{"compound": "Ga2Zn5Y", "space_group": "Immm", "method": "DFT-r2SCAN", "⟨V_Bader⟩(Y) [Å^3]": 17.2, "⟨V_Bader⟩(Zn) [Å^3]": 16.1, "⟨V_Bader⟩(Ga) [Å^3]": 18.8}
{"compound": "C13H11ClN2OPt", "space_group": "P-1", "method": "r2SCAN+rVV10", "⟨V_Bader⟩(N) [Å^3]": 10.9, "⟨V_Bader⟩(H) [Å^3]": 6.5, "⟨V_Bader⟩(Pt) [Å^3]": 21.2, "⟨V_Bader⟩(C) [Å^3]": 9.7, "⟨V_Bader⟩(O) [Å^3]": 14.3, "⟨V_Bader⟩(Cl) [Å^3]": 31.8}
{"compound": "BiK2F8", "space_group": "C2/m", "method": "DFT-r2SCAN", "⟨V_Bader⟩(K) [Å^3]": 19.6, "⟨V_Bader⟩(Bi) [Å^3]": 11.7, "⟨V_Bader⟩(F) [Å^3]": 16.9}
{"compound": "Pt6La4O19", "space_group": "I23", "method": "DFT-r2SCAN", "⟨V_Bader⟩(La) [Å^3]": 18.5, "⟨V_Bader⟩(Pt) [Å^3]": 11.7, "⟨V_Bader⟩(O) [Å^3]": 12.0}
{"compound": "Pd20La3Ge6", "space_group": "Fm-3m", "method": "DFT-r2SCAN", "⟨V_Bader⟩(La) [Å^3]": 19.6, "⟨V_Bader⟩(Pd) [Å^3]": 17.9, "⟨V_Bader⟩(Ge) [Å^3]": 12.5}
{"compound": "FrPb2Cl5", "space_group": "I4/mcm", "method": "r2SCAN+rVV10", "⟨V_Bader⟩(Fr) [Å^3]": 40.6, "⟨V_Bader⟩(Pb) [Å^3]": 22.8, "⟨V_Bader⟩(Cl) [Å^3]": 31.2}
{"compound": "Fe6OF11", "space_group": "P1", "method": "r2SCAN+U", "⟨V_Bader⟩(Fe) [Å^3]": 9.4, "⟨V_Bader⟩(O) [Å^3]": 14.3, "⟨V_Bader⟩(F) [Å^3]": 13.2}
{"compound": "RuMn4V", "space_group": "C2", "method": "DFT-r2SCAN", "⟨V_Bader⟩(V) [Å^3]": 11.7, "⟨V_Bader⟩(Mn) [Å^3]": 12.6, "⟨V_Bader⟩(Ru) [Å^3]": 19.6}
{"compound": "NaSrVF6", "space_group": "P312", "method": "r2SCAN+U", "⟨V_Bader⟩(Na) [Å^3]": 7.7, "⟨V_Bader⟩(Sr) [Å^3]": 17.9, "⟨V_Bader⟩(V) [Å^3]": 7.7, "⟨V_Bader⟩(F) [Å^3]": 16.5}
{"compound": "NiBiO3", "space_group": "R-3", "method": "r2SCAN+U", "⟨V_Bader⟩(Bi) [Å^3]": 15.8, "⟨V_Bader⟩(Ni) [Å^3]": 9.3, "⟨V_Bader⟩(O) [Å^3]": 12.6}
{"compound": "GaIn12Mg7", "space_group": "R-3", "method": "DFT-r2SCAN", "⟨V_Bader⟩(Mg) [Å^3]": 8.1, "⟨V_Bader⟩(In) [Å^3]": 32.4, "⟨V_Bader⟩(Ga) [Å^3]": 31.8}
{"compound": "PtRh2W", "space_group": "Ama2", "method": "DFT-r2SCAN", "⟨V_Bader⟩(W) [Å^3]": 12.9, "⟨V_Bader⟩(Rh) [Å^3]": 14.3, "⟨V_Bader⟩(Pt) [Å^3]": 16.3}
{"compound": "La2MgTe4", "space_group": "I-42d", "method": "r2SCAN+rVV10", "⟨V_Bader⟩(Mg) [Å^3]": 7.8, "⟨V_Bader⟩(La) [Å^3]": 23.0, "⟨V_Bader⟩(Te) [Å^3]": 41.5}
{"compound": "GaAu6Y2", "space_group": "P-3m1", "method": "DFT-r2SCAN", "⟨V_Bader⟩(Y) [Å^3]": 15.1, "⟨V_Bader⟩(Au) [Å^3]": 23.1, "⟨V_Bader⟩(Ga) [Å^3]": 12.7}
{"compound": "Sc3Ni2Si4", "space_group": "Pnma", "method": "DFT-r2SCAN", "⟨V_Bader⟩(Sc) [Å^3]": 10.9, "⟨V_Bader⟩(Ni) [Å^3]": 15.0, "⟨V_Bader⟩(Si) [Å^3]": 18.7}
{"compound": "Zn4Au3", "space_group": "R-3m", "method": "DFT-r2SCAN", "⟨V_Bader⟩(Au) [Å^3]": 21.5, "⟨V_Bader⟩(Zn) [Å^3]": 13.1}